Computed values

We ran r²SCAN on CeBiTe (P4/nmm) ((100) plane strained biaxially by -1.5%) (remark: doubtful: the cells may be in different spin or electronic states, so their differences needn't come from the stated change) and found that its magnetic moment is 0.27 μB per atom.
When Mn2CrTe6 (C2/m) is calculated with r²SCAN+rVV10, the magnetic moment is 0.96 μB per atom.
When Cs3FeS4 (I4/mmm) is calculated with SCAN+rVV10 (remark: not the ground state), the magnetic moment is 0.62 μB per atom.
We ran OFR2 on CrIr3 (Pm-3m) and found that its magnetic moment is 0.31 μB per atom.